Simulation summary

Task: estimate the DFT (r2SCAN) result for LiZnSeH in R-3m.
Answer: mean electron effective mass 0.51 electron masses

Q: What does DFT-PBEsol give for NaGdSe2 in No. 166?
A: The net magnetic moment is 1.75 μB per atom.

Task: estimate the r²SCAN+D3(BJ) result for RhTeCl in No. 12 (+3.6% shear strain between [001] and [010]).
Answer: hole mass (harmonic mean over directions) 1.217 m_e, energy relative to the unstrained cell 2.972 meV/atom and shear stress 1.137 GPa

Q: What does DFT (r2SCAN) give for Mg5Ru4In in P4/mmm?
A: The bulk modulus is 92 GPa.

Task: estimate the SevenNet-0 (machine-learned potential) result for Heusler TiRu2Ga in Fm-3m.
Answer: shear modulus (Hill average) 55.56 GPa, Young's modulus (Hill average) 152.6 GPa, elastic constant C11 263.8 GPa, elastic constant C12 169.5 GPa, elastic constant C44 62.03 GPa and Poisson's ratio (Hill average) 0.373

Task: estimate the r²SCAN+D3(BJ) result for C14H14N4O6 in No. 2 (-2.4% uniaxial strain along [010]).
Answer: energy relative to the unstrained cell 0.276 meV/atom and uniaxial stress, positive in tension -0.393 GPa

Task: estimate the DFT-PBE result for YMoNi11 in Imm2.
Answer: net magnetic moment 0.00 μB per atom

Task: estimate the r²SCAN+rVV10 result for Pt3CuAl2 in P3m1 (on the lattice of Ni3CuAl2).
Answer: density of states within about 0.2 eV of the Fermi level 0.420 states/eV per atom

Task: estimate the DD-RSH-CAM result for Ag3SO4F in P-43m (-3.6% biaxial strain in the (001) plane, other dimensions held).
Answer: calculated band gap 4.35 eV

Q: What does PET-OMat-S (machine-learned potential) give for Ru4IrCo in No. 156 (-0.8% uniaxial strain along [11-20])?
A: The energy relative to the unstrained cell is 1.120 meV/atom and the uniaxial stress, positive in tension is -3.455 GPa.

Task: estimate the MACE-MPA-0 (machine-learned potential) result for ordered Nb0.75Ta0.25O2 in No. 47 (remark: without LO-TO splitting).
Answer: highest zone-center phonon frequency 607 cm⁻¹

Task: estimate the SevenNet-0 (machine-learned potential) result for Sn5Se4 in No. 87 (remark: without LO-TO splitting).
Answer: highest zone-center phonon frequency 173 cm⁻¹